compound & system & method & remark & result \\
\hline
interface-adjacent H interstitial in the Al₂SiO₅/GaN(0001) heterostructure & 2.3 Å into amorphous Al₂SiO₅ from interface 2, N face (0001̄) of GaN against Al₂SiO₅, bonded to 2 O at charge +1 and to 1 Al at charge -1 & HSE06 & one site in one model; one charge is only metastable; the H stays a proton, with its electrons on the stack's own atoms; this method missed its lab check; includes rebonding & vertical transition level relative to the valence band maximum of GaN, q = 0 → +1 1.94 eV; relaxation energy after the vertical transition from charge 0 to +1 2.35 eV; ΔQ (+1/0) 8.6 amu^½ Å \\
hydroxylated SnO₂(110) surface of rutile carrying 4.7 terminal plus 4.7 bridging OH per nm² & surface Sn atom (bonded to 5 O, and to O of the adsorbate; 1.9 Å below the adsorbate-free surface's top heavy atom) beside the adsorbed product of the step OH* + H2O2 → OOH* + H2O, θ = 0.78 nm⁻² & r2SCAN ΔSCF on r2SCAN+rVV10 geometries & its lab check passed, but had no case like this; the product may have lower forms & binding energy offset of the tin 3d5/2 photoemission peak from the substrate's own peak 0.00 eV; initial-state contribution to the substrate-referenced tin 3d5/2 binding-energy shift -0.13 eV; Sn 3d5/2 final-state shift vs. the substrate line 0.13 eV \\